Simulation summary

## the reaction OBO* → BO* + O* on Ru(10-15)
optB88-vdW//rev-vdW-DF2 results
remark: the same calculation in rev-vdW-DF2 missed its lab check
activation barrier from the adsorbed reactant: 1.13 eV

## cubic Rh (Fm-3m, No. 225), Ga_Rh defect
LAK + defect scattering theory results
residual resistivity in the dilute limit: 3.14 μΩ cm per at.%

## Ge(100)-(2×1), with one H on each dimer atom, band of the Ge-H stretch of GeH bonded to three Ge (3 modes per cell) at the reacting site after the step Ge-H* + Hf(NMe2)4 → Ge-Hf(NMe2)3* + HNMe2, 1.3 nm² cell
r2SCAN+rVV10 results
remark: the product may have lower forms
mean length of the stretching bonds: 1.547 Å
Cartesian force constant between the bond's two atoms (along the bond): 14.6 eV/Å²

## cubic diamond (C), Al_i defect, most stable configuration on the diffusion path
hybrid DFT (HSE06) results
remark: the same calculation in r2SCAN missed its lab check
relaxation volume (charge +1, Fermi level at the valence band top): 15.0 Å³
relaxation volume (charge +1, Fermi level at the conduction band bottom): 15.8 Å³

## wurtzite GaN, Na_i defect
DD-RSH-CAM results
distance from the Na atom to its nearest neighbour, N (charge +1): 2.12 Å

## orthorhombic YCd3 (Cmcm, No. 63), r²SCAN meta-GGA geometry, axes labelled b, a, c from longest to shortest
r2SCAN+SOC + Boltzmann transport with a constant relaxation time results
remark: the same calculation in r2SCAN missed its lab check on Hall coefficients for a constant mean free path; the mean Hall coefficient's sign depends on the scattering that is assumed
ordinary weak-field Hall coefficient at 295 K (negative if electron-like) (field along a): -1.49 ×10⁻¹⁰ m³/C
ordinary weak-field Hall coefficient at 295 K (negative if electron-like) (field along b): -1.35 ×10⁻¹⁰ m³/C
ordinary weak-field Hall coefficient at 295 K (negative if electron-like) (field along c): 0.263 ×10⁻¹⁰ m³/C
ordinary weak-field Hall coefficient at 295 K (negative if electron-like) (averaged over directions): -0.859 ×10⁻¹⁰ m³/C

## an extra Ru atom in silicon-rich hydrogenated amorphous silicon nitride (SiN:H) with 13% H, Fermi level at mid-gap
PBEsol on r2SCAN geometries results
remark: not checked against measurements; the glass is a bond-switching model
most stable charge state: 0.00 e

## gaseous Fe(C4H6)(CO)2, name: (butadiene)dicarbonyliron
ωB97M-V//ωB97X-D3(BJ) results
remark: a ground state's spin is unsure; spin-contaminated
change in the anion's energy on relaxing from the neutral's geometry: -0.40 eV